First-principles data

The (100) surface of La4Sb3 in I-43d was studied in r2SCAN meta-GGA, where its surface energy per unit area equals 0.84 J/m2.

a (111)-oriented Heusler Ni2MnSn surface in Fm-3m, No. 225 was studied in r2SCAN meta-GGA, where its surface energy per unit area equals 1.67 J/m2.

a (10-17)-oriented rhombohedral Li3Ag3Sn surface in R3m, No. 160 was studied in r2SCAN+rVV10, where its surface energy per unit area equals 0.86 J/m2.

a (110)-oriented tetragonal Sc2Ir5BeB2 surface in P4/mbm, No. 127 (another cut) was studied in r2SCAN meta-GGA, where its surface energy per unit area equals 2.41 J/m2.